Calculated properties

Formula	Symmetry	Case	Method	Remark	Result
Na<sub>2</sub>Rb<sub>2</sub>S<sub>3</sub>Se<sub>3</sub>	Cm	-	HSE06+D3(BJ)	-	computed smallest direct gap 1.285 eV
CdMnS<sub>2</sub>	P3m1	-	DFT (PBE)	not the ground state	largest spin moment on one atom 4.799 μB
Al<sub>5</sub>N<sub>6</sub>Sc	R3	-	hybrid DFT (HSE06)	-	computed band gap 5.25 eV
Ge<sub>3</sub>O<sub>8</sub>Si	C2/m	-0.8% uniaxial strain along [100]	hybrid DFT (HSE06)	-	computed band gap 4.33 eV